DFT results

SiH3(NMe2) adsorbed on fluorinated bixbyite In2O3(111), with 10.1 F per nm², molecularly adsorbed at 0.56 per nm²; r2SCAN+rVV10 (remark: one of several forms of this termination); E_def,surf 0.50 eV; adsorbate strain energy (distortion/interaction analysis) 0.32 eV; adsorbate-surface interaction energy E_int at the adsorbed geometry -2.13 eV; dispersion component of the adsorption energy from the nonlocal correlation functional -0.36 eV